Calculated properties

PBEsol predicts that the (100) face of RuO2 (ruthenia) (space group #12) (6.9 Å thick) has an electronic density of states near the Fermi level (within about 0.2 eV) of 0.704 states/eV per atom. PBEsol predicts that Sc4Ru2ZnGa (11-20) (space group #166) (4.6 Å thick) has an electronic density of states near the Fermi level (within about 0.2 eV) of 1.082 states/eV per atom. r2SCAN gives tetragonal triuranium silicide (101) (7.3 Å thick) an electronic density of states near the Fermi level (within about 0.2 eV) of 2.467 states/eV per atom. HSE06 gives MnRuNiAl (space group #216) an electronic density of states near the Fermi level (within about 0.2 eV) of 0.321 states/eV per atom, a spin polarization near E_F of 35.00 % and a largest atomic spin magnetic moment of 3.900 μB. r2SCAN predicts that Sc2PBi (space group #160) has an electronic density of states near the Fermi level (within about 0.2 eV) of 0.740 states/eV per atom and a Fermi velocity averaged over the Fermi surface of 3.315 10⁵ m/s. HSE06 predicts that the (101) surface of Ir3Ga2Al (space group P4/mmm) (8.6 Å film) has an electronic density of states near the Fermi level (within about 0.2 eV) of 0.172 states/eV per atom. HSEsol+SOC predicts that the (010) surface of ZrGe (space group Cmcm) (15.1 Å film) has an electronic density of states near the Fermi level (within about 0.2 eV) of 0.429 states/eV per atom. HSE06 predicts that IrPd3 (100) (space group #139) (5.8 Å thick) has an electronic density of states near the Fermi level (within about 0.2 eV) of 0.864 states/eV per atom.